Computed values

Formula  Case  Functional  Remark  Result
amorphous Ga-Zn oxide (Ga:Zn = 1:1)  H on metal at an O vacancy holding two H (charge +2)  HSE06 on r2SCAN geometries  such values missed their lab check, which had only other elements; a learned potential made the glass; some sites include a lasting rearrangement of the glass  arithmetic mean of the ²H C_Q magnitudes at 8 sites 0.077 MHz; minimum magnitude of the ²H quadrupolar coupling constant C_Q over 8 sites 0.057 MHz; max. absolute ²H QCC (C_Q, 8 sites) 0.113 MHz; standard deviation (1σ) of the magnitude of the ²H quadrupolar coupling constant C_Q over 8 sites 0.016 MHz
In-Ga-Zn oxide (amorphous, 1:1:2 metal atomic ratio)  hydroxyl's H at interstitial H (charge -1; with two electrons trapped on metals)  r²SCAN  such values missed their lab check, which had only other elements; a learned potential made the glass; most sites may ionize in a larger cell; some sites aren't minima in HSE06; most sites include a lasting rearrangement of the glass; most sites are probably less stable than at charge +1  arithmetic mean of the ²H C_Q magnitudes at 33 sites 0.235 MHz; minimum magnitude of the ²H quadrupolar coupling constant C_Q over 33 sites 0.119 MHz; max. absolute ²H QCC (C_Q, 33 sites) 0.303 MHz; standard deviation (1σ) of the magnitude of the ²H quadrupolar coupling constant C_Q over 33 sites 0.050 MHz; site-averaged ²H NMR quadrupolar coupling magnitude C_Q (3 sites whose oxygen is bonded to 1 gallium and 1 zinc neighbours) 0.198 MHz; site-averaged ²H NMR quadrupolar coupling magnitude C_Q (3 sites whose oxygen is bonded to 2 indium and 1 gallium neighbours) 0.198 MHz
amorphous InGaO_x (In/Ga = 1/1)  H on metal at an O vacancy holding one H (charge -1; with two electrons trapped on metals)  LAK on r2SCAN geometries  such values missed their lab check, which had only other elements; a learned potential made the glass; some sites may ionize in a larger cell; some sites aren't minima in HSE06; some sites include a lasting rearrangement of the glass; most sites are probably less stable than at charge +1  mean magnitude of the nuclear quadrupole coupling constant C_Q of ²H over the 7 sites bonded to 2 In 0.056 MHz; average absolute quadrupolar coupling constant C_Q of H-2, 15 sites bonded to 1 In and 1 Ga 0.077 MHz